Simulation summary

Within r2SCAN, wurtzite Al0.75Sc0.25N with Lu on 2.08% of the cation sites (stress-free, one quasi-random Al35Sc12LuN48 cell) (remark: not checked against measurements) is found to have a lattice constant a of 3.234 Å and a lattice constant c of 5.026 Å.

Within r²SCAN+rVV10, the reaction Si-Si + HCl → Si-Cl + H-Si of one molecule with one Si-Si bond in hydrogenated amorphous silicon-carbon alloy (a-SiC:H) with 42 at.% H (model composition Si40C44H60) (at one 2.39 Å bond picked as typical, with the attacked Si bonded to 2 C and 2 Si, and the leaving Si to 1 H, 2 C and 1 Si at angles of 98°, 116° and 116° to the bond, in the product) (remark: the glass is a bond-switching model) is found to have a Bader charge of the attacked Si of 2.09 e, a Bader charge of the leaving Si of 2.72 e, a Bader charge of the molecule's Cl of -0.77 e and a Bader charge of the transferred H of -0.68 e.

w-AlN:(Be,O) with Be substituting 2.08% of cations and O substituting 2.08% of anions (no applied stress, one SQS realization with cell contents Al47BeN47O) was studied in r²SCAN+rVV10, where its mean Bader charge of Al equals 2.50 e, its mean Bader charge of Be equals 1.73 e, its mean Bader charge of N equals -2.50 e and its mean Bader charge of O equals -1.77 e.

Within harmonic transition-state theory on optB88-vdW//rev-vdW-DF2, the reaction Mo(CH2CHCH2)Cp(CO)2* + H* → MoCp(CO)2* + CH3CHCH2* on Mo(321) (remark: the same calculation in rev-vdW-DF2 missed its lab check on barriers; the saddle is only one stage's, and another may be higher; a lower path, on which other bonds change too, may exist; the barrier may be far too high, as the path may not begin at the reactant's lowest pose; DFT didn't follow the whole path) is found to have a log10 of the forward rate constant in s⁻¹ (200 °C, per site at unit coverages) of -7.3, a log10 of the forward rate constant in s⁻¹ (300 °C, per site at unit coverages) of -3.6, a log10 of the forward rate constant in s⁻¹ (400 °C, per site at unit coverages) of -1.0 and a log10 of the backward rate constant in s⁻¹ (300 °C, per site at unit coverages) of -7.1.

Within B2GP-PLYP-D3(BJ)//ωB97X-D3(BJ), the gas-phase dissociative electron attachment e⁻ + InMe2(CF3) → InMe(CF3)⁻ + CH3 (remark: not checked against measurements) is found to have a thermochemical threshold energy at 0 K of 0.56 eV.

an isolated pair of neutral Ta and Au atoms (lowest electronic state found, head-on collision, by centre-of-mass energy) was studied in scalar-relativistic r²SCAN (remark: not checked against measurements), where its distance of closest approach (at 1000 eV) equals 0.770 Å and its distance of closest approach (at 3000 eV) equals 0.584 Å.

Within transition-state theory on rev-vdW-DF2//r²SCAN+rVV10, the reaction [C5H14NSi]* + HfCl4 → Cl* + [C5H14NSi]HfCl3* at a full inhibitor layer of (dimethylamino)trimethylsilane (bound by SiMe3(NMe2) → SiC5H14N* + ½ H2; 2.0 per nm²) on clean Co(0001) (lateral cell area 1.47 nm², under 10 Pa of gas) (remark: not checked against measurements; from a constrained structure, not a true saddle; the rate leaves out the wait in a deeper state, so may be far too fast; the top may be a constrained point on the way into the layer; with estimated vibrations) is found to have a Arrhenius activation energy of the reaction from the adsorbed state (250 °C) of 0.15 eV, a log10 of the rate constant of the reaction from the adsorbed state in s⁻¹ (250 °C) of 11.0, a log10 of the reverse rate constant in s⁻¹ (250 °C) of -0.8 and a log10 of the reaction probability per collision (250 °C) of -1.4.

one O atom replacing one Si atom 1.9 Å under the Si-terminated (10-12) face of NbSi2 (O moves off-site on relaxation) was studied in rev-vdW-DF2 (remark: metastable, as a structure with a displaced host atom lies lower), where its height of O above the clean surface's top atoms equals -0.20 Å, its displacement of O from the lattice site equals 1.92 Å, its distance from O to the nearest Si equals 1.77 Å, its distance from O to the nearest Nb equals 2.00 Å, its Bader charge of O equals -1.38 e and its largest displacement of a host atom equals 0.32 Å.